Q: What does LAK on r2SCAN geometries give for an O atom (neighbours Ga at 1.82 Å (which has 4 O), In at 2.13 Å (3 O), In at 2.20 Å (6 O); 2.95 Å from the defect) at an O vacancy holding one H (charge -1; as H on metal; the missing O was bonded to 2 In and 1 Zn; nearest metals Zn at 1.7 Å, In at 1.7 Å, In at 2.3 Å, Zn at 3.2 Å and In at 3.3 Å) in amorphous InGaZnO4 of low density (5.53 g/cm³) (remark: such values missed their lab check; a learned potential made the glass; metals trap two of the electrons, and in HSE06 such forms are almost never as stable as charge +1)?
A: The ¹⁷O quadrupole coupling constant (C_Q) is 5.25 MHz and the η_Q is 0.35.